Computed values

AlMoW3 in C2/m was studied in r2SCAN, where its Fermi-level DOS projected onto W 5d orbitals (per eV per W atom) equals 0.50, its Fermi-level DOS projected onto Mo 4d orbitals (per eV per Mo atom) equals 0.54 and its Fermi-level DOS projected onto Al 3p orbitals (per eV per Al atom) equals 0.13.
AuFeTe4 in C2/m was studied in r2SCAN+rVV10, where its Fermi-level DOS projected onto Fe 3d orbitals (per eV per Fe atom) equals 0.68, its Fermi-level DOS projected onto Au 5d orbitals (per eV per Au atom) equals 0.12, its Fermi-level DOS projected onto Te 5s orbitals (per eV per Te atom) equals 0.017 and its Fermi-level DOS projected onto Te 5p orbitals (per eV per Te atom) equals 0.46.
Fe4MnHf5 in P4/mmm was studied in r2SCAN, where its Fermi-level DOS projected onto Hf 5d orbitals (per eV per Hf atom) equals 0.43, its Fermi-level DOS projected onto Mn 3d orbitals (per eV per Mn atom) equals 1.04 and its Fermi-level DOS projected onto Fe 3d orbitals (per eV per Fe atom) equals 0.35.
Within r2SCAN, Ti8PtAg3 in P4/mmm is found to have a Fermi-level DOS projected onto Ti 3d orbitals (per eV per Ti atom) of 0.52, a Fermi-level DOS projected onto Pt 5d orbitals (per eV per Pt atom) of 0.47 and a Fermi-level DOS projected onto Ag 4d orbitals (per eV per Ag atom) of 0.041.
Sn2Ga3Co5 in Cmcm was studied in r2SCAN, where its Fermi-level DOS projected onto Co 3d orbitals (per eV per Co atom) equals 0.88, its Fermi-level DOS projected onto Ga 4s orbitals (per eV per Ga atom) equals 0.035, its Fermi-level DOS projected onto Ga 4p orbitals (per eV per Ga atom) equals 0.17, its Fermi-level DOS projected onto Sn 5s orbitals (per eV per Sn atom) equals 0.032 and its Fermi-level DOS projected onto Sn 5p orbitals (per eV per Sn atom) equals 0.23.
Zn3Pd2Ca in Cmcm was studied in r2SCAN, where its Fermi-level DOS projected onto Ca 3d orbitals (per eV per Ca atom) equals 0.44, its Fermi-level DOS projected onto Pd 4d orbitals (per eV per Pd atom) equals 0.14 and its Fermi-level DOS projected onto Zn 3d orbitals (per eV per Zn atom) equals 0.007.
Within r2SCAN, RbPtPb2 in Cmcm is found to have a Fermi-level DOS projected onto Pt 5d orbitals (per eV per Pt atom) of 0.31, a Fermi-level DOS projected onto Pb 6s orbitals (per eV per Pb atom) of 0.042 and a Fermi-level DOS projected onto Pb 6p orbitals (per eV per Pb atom) of 0.53.
Al2Pd8Fe in C2/m was studied in r2SCAN, where its Fermi-level DOS projected onto Fe 3d orbitals (per eV per Fe atom) equals 1.06, its Fermi-level DOS projected onto Pd 4d orbitals (per eV per Pd atom) equals 0.28 and its Fermi-level DOS projected onto Al 3p orbitals (per eV per Al atom) equals 0.32.